Computed values

| Crystal | Symmetry | Case | Theory | Remark | Highest zone-center phonon frequency [cm⁻¹] |
|---|---|---|---|---|---|
| Cs2AuAs | Cmcm | -1.5% biaxial strain in the (001) plane | r2SCAN meta-GGA | without LO-TO splitting | 201 |
| Sr2NiO3 | Immm, no. 71 | - | r2SCAN meta-GGA | without LO-TO splitting | 553 |